First-principles data

HSE06 run on monoclinic rubidium trichlorostannate [P2_1/m] finished: calculated minimum direct band gap = 3.905 eV
r2SCAN+SOC run on tetragonal Ca5Ge3H [I4/mcm], neutral interstitial H, 36-atom simulation cell, with respect to the elemental phases (remark: doubtful: it includes the strain energy of another functional's geometry) finished: defect formation enthalpy ΔH_f = -0.25 eV